We ran DFT-HSE06 on K₅AgO₂Se [P4/mmm, No. 123] (under uniaxial strain of +1% in the [001] direction) and found that its theoretical bandgap energy is 2.76 eV.
When CdMnSi [P4/nmm, No. 129] is calculated with PBEsol+DMFT (remark: not the ground state), the theoretical bandgap energy is 0.00 eV.
We ran DFT-PBEsol on delta-Al₃Ni₂ ([11̄00]–[112̄0] shear strain: +1.5%) and found that its theoretical bandgap energy is 0.00 eV.
When In3Al2P4As [R3m] is calculated with PBE0, the theoretical bandgap energy is 2.27 eV.
We ran DFT-PBEsol on Mg₂Zr₂CoPdIn₂ [P4̄m2, No. 115] and found that its theoretical bandgap energy is 0.00 eV.
We ran DD-r2SCANH on CaPdO₃ [P6₃/mmc, No. 194] (under 4 GPa) and found that its theoretical bandgap energy is 3.26 eV.
When Ta₂NiMo₆ [C2/m, No. 12] is calculated with HSE12s, the theoretical bandgap energy is 0.00 eV.
We ran DFT-HSE06 on Pd₂CuSn [P4/mmm, No. 123] (constrained to the Pd₂AgSn lattice) and found that its theoretical bandgap energy is 0.00 eV.